First-principles data

We ran DFT-HSE06 on γ-MgAgSb (remark: doubtful: it includes the strain energy of another functional's geometry) and found that its E_f is -0.28 eV atom⁻¹. When KInRuH6 (P312) is calculated with DFT (LDA), the E_f is -0.32 eV atom⁻¹. When CsNaHgTe2 (I-4m2) is calculated with WC, the E_f is -0.73 eV atom⁻¹. We ran LAK on Ba2CrNbS6 (Fm-3m) (remark: not the ground state; doubtful: it includes the strain energy of another functional's geometry) and found that its E_f is -1.59 eV atom⁻¹. When Pb2MgS2Se (P-3m1) is calculated with PET-OMAD-S (machine-learned potential), the E_f is -0.80 eV atom⁻¹. We ran DFT-r2SCAN on LiScPtSn (F-43m) and found that its E_f is -1.02 eV atom⁻¹. We ran DFT-r2SCAN on PdPt2In3 (P-3m1) and found that its E_f is -0.52 eV atom⁻¹. We ran DFT (LDA) on HfTiAl2 (P4/mmm) and found that its E_f is -0.39 eV atom⁻¹. When Ba2IrNiO6 (Fm-3m) is calculated with TM (remark: doubtful: it includes the strain energy of another functional's geometry), the E_f is -1.79 eV atom⁻¹. We ran PET-OMat-S (machine-learned potential) on ZrTaTi2Ge2 (P4mm) and found that its E_f is -0.59 eV atom⁻¹. When La2AgAu3Si4 (C222) is calculated with DFT-PBEsol, the E_f is -0.68 eV atom⁻¹. We ran DFT-PBEsol on Ge5SSe2Te2 (R3m) and found that its E_f is -0.17 eV atom⁻¹.